With ωB97M-V//ωB97X-D3(BJ), we obtain for gaseous LaH(NHMe)2 (name: hydridobis(methylamido)lanthanum) a change in the cation's energy on relaxing from the neutral's geometry (the cation is rearranged) of -2.31 eV and a change in the anion's energy on relaxing from the neutral's geometry of -0.10 eV.

Calculations on gaseous MnH(CO)4 (name: tetracarbonylhydridomanganese) with ωB97M-V//ωB97X-D3(BJ) (remark: a ground state's spin is unsure) yield a change in the cation's energy on relaxing from the neutral's geometry of -0.78 eV.

With ωB97M-V//ωB97X-D3(BJ), we obtain for gaseous PI3 (name: phosphorus triiodide) a change in the cation's energy on relaxing from the neutral's geometry of -0.41 eV and a change in the anion's energy on relaxing from the neutral's geometry of -0.86 eV.

Calculations on gaseous TiF3(NH2) (name: amidotrifluorotitanium) with ωB97M-V//ωB97X-D3(BJ) yield a change in the cation's energy on relaxing from the neutral's geometry of -0.76 eV and a change in the anion's energy on relaxing from the neutral's geometry of -0.79 eV.

With ωB97M-V//ωB97X-D3(BJ), we obtain for gaseous Ru(cod)(CO)3 (name: tricarbonyl(1,5-cyclooctadiene)ruthenium) a change in the cation's energy on relaxing from the neutral's geometry of -0.93 eV.

Calculations on gaseous HOCO (name: hydroxyformyl radical) with ωB97M-V//ωB97X-D3(BJ) yield a change in the cation's energy on relaxing from the neutral's geometry of -2.17 eV and a change in the anion's energy on relaxing from the neutral's geometry of -0.57 eV.

With ωB97M-V//ωB97X-D3(BJ), we obtain for gaseous GaCl2(PH3) (name: dichloro(phosphine)gallium) a change in the cation's energy on relaxing from the neutral's geometry of -1.31 eV and a change in the anion's energy on relaxing from the neutral's geometry (the anion is in loosely held pieces) of -1.10 eV.

With ωB97M-V//ωB97X-D3(BJ), we obtain for gaseous Zr(vinyl)Cl3 (name: trichloro(vinyl)zirconium) a change in the cation's energy on relaxing from the neutral's geometry of -1.11 eV and a change in the anion's energy on relaxing from the neutral's geometry of -0.61 eV.

Calculations on gaseous Zr(NMe2)(OH)3 (name: (dimethylamido)trihydroxozirconium) with ωB97M-V//ωB97X-D3(BJ) yield a change in the cation's energy on relaxing from the neutral's geometry of -0.69 eV.

Calculations on gaseous RhCp(CO)(PH3) (name: carbonyl(cyclopentadienyl)(phosphine)rhodium) with ωB97M-V//ωB97X-D3(BJ) yield a change in the cation's energy on relaxing from the neutral's geometry of -0.35 eV.

With ωB97M-V//ωB97X-D3(BJ), we obtain for gaseous SnBrI (name: bromoiodotin) a change in the cation's energy on relaxing from the neutral's geometry of -0.28 eV and a change in the anion's energy on relaxing from the neutral's geometry of -0.25 eV.

With ωB97M-V//ωB97X-D3(BJ), we obtain for gaseous Nb(OEt)5 (name: pentaethoxoniobium) a change in the cation's energy on relaxing from the neutral's geometry of -1.42 eV.

With ωB97M-V//ωB97X-D3(BJ), we obtain for gaseous TeMe (name: methyltellurium) a change in the cation's energy on relaxing from the neutral's geometry of -0.01 eV and a change in the anion's energy on relaxing from the neutral's geometry of -0.03 eV.

Calculations on gaseous Y(NH2) (name: amidoyttrium) with ωB97M-V//ωB97X-D3(BJ) yield a change in the cation's energy on relaxing from the neutral's geometry of -0.03 eV.

Calculations on gaseous ZrCl2(NH2)2 (name: diamidodichlorozirconium) with ωB97M-V//ωB97X-D3(BJ) yield a change in the cation's energy on relaxing from the neutral's geometry of -0.75 eV.

Calculations on gaseous HfCl2(NH3) (name: amminedichlorohafnium) with ωB97M-V//ωB97X-D3(BJ) (remark: spin-contaminated) yield a change in the cation's energy on relaxing from the neutral's geometry of -0.58 eV and a change in the anion's energy on relaxing from the neutral's geometry of -0.06 eV.

Calculations on gaseous SeO2 (name: selenium dioxide) with ωB97M-V//ωB97X-D3(BJ) yield a change in the cation's energy on relaxing from the neutral's geometry of -0.27 eV and a change in the anion's energy on relaxing from the neutral's geometry of -0.24 eV.

With ωB97M-V//ωB97X-D3(BJ), we obtain for gaseous SnCl3(SMe) (name: trichloro(methanethiolato)tin) a change in the cation's energy on relaxing from the neutral's geometry of -0.46 eV and a change in the anion's energy on relaxing from the neutral's geometry of -1.25 eV.

With ωB97M-V//ωB97X-D3(BJ), we obtain for gaseous SiMe3(iPr) (name: isopropyltrimethylsilane) a change in the cation's energy on relaxing from the neutral's geometry of -1.01 eV.

With ωB97M-V//ωB97X-D3(BJ), we obtain for gaseous HCOOMe (name: methyl formate) a change in the cation's energy on relaxing from the neutral's geometry of -0.33 eV.

Calculations on gaseous HfCpH3 (name: (cyclopentadienyl)trihydridohafnium) with ωB97M-V//ωB97X-D3(BJ) yield a change in the cation's energy on relaxing from the neutral's geometry (the cation is rearranged) of -1.89 eV and a change in the anion's energy on relaxing from the neutral's geometry of -0.15 eV.

Calculations on gaseous GaCl3(NCMe) (name: (acetonitrile)trichlorogallium) with ωB97M-V//ωB97X-D3(BJ) yield a change in the cation's energy on relaxing from the neutral's geometry of -0.84 eV.

Calculations on gaseous C2F2 (name: difluoroacetylene) with ωB97M-V//ωB97X-D3(BJ) yield a change in the cation's energy on relaxing from the neutral's geometry of -0.32 eV.

Calculations on gaseous AlH3(OMe2) (name: (dimethyl ether)trihydridoaluminium) with ωB97M-V//ωB97X-D3(BJ) yield a change in the cation's energy on relaxing from the neutral's geometry of -1.17 eV.

With ωB97M-V//ωB97X-D3(BJ), we obtain for gaseous AlFI (name: fluoroiodoaluminium) a change in the cation's energy on relaxing from the neutral's geometry of -0.86 eV and a change in the anion's energy on relaxing from the neutral's geometry of -0.56 eV.

Calculations on gaseous AlH3(NH3) (name: amminetrihydridoaluminium) with ωB97M-V//ωB97X-D3(BJ) yield a change in the cation's energy on relaxing from the neutral's geometry of -1.08 eV.

With ωB97M-V//ωB97X-D3(BJ), we obtain for gaseous GeMe3(OSiMe3) (name: trimethyl(trimethylsiloxy)germane) a change in the cation's energy on relaxing from the neutral's geometry of -0.64 eV.

Calculations on gaseous GeMeI3 (name: triiodo(methyl)germane) with ωB97M-V//ωB97X-D3(BJ) yield a change in the cation's energy on relaxing from the neutral's geometry (the cation is rearranged) of -0.59 eV and a change in the anion's energy on relaxing from the neutral's geometry of -1.08 eV.

Calculations on gaseous GeCl4(py) (name: tetrachloro(pyridine)germanium) with ωB97M-V//ωB97X-D3(BJ) (remark: DFT may falsely share the charge between the ion's pieces) yield a change in the cation's energy on relaxing from the neutral's geometry (the cation is in loosely held pieces) of -1.28 eV.

Calculations on gaseous SiClBr2 (name: dibromochlorosilyl radical) with ωB97M-V//ωB97X-D3(BJ) yield a change in the cation's energy on relaxing from the neutral's geometry of -1.18 eV and a change in the anion's energy on relaxing from the neutral's geometry of -0.98 eV.

With ωB97M-V//ωB97X-D3(BJ), we obtain for gaseous CHFBr (name: bromofluoromethyl radical) a change in the cation's energy on relaxing from the neutral's geometry of -0.80 eV and a change in the anion's energy on relaxing from the neutral's geometry of -1.11 eV.

With ωB97M-V//ωB97X-D3(BJ), we obtain for gaseous Sn(allyl)Me3 (name: (allyl)trimethyltin) a change in the cation's energy on relaxing from the neutral's geometry of -0.81 eV.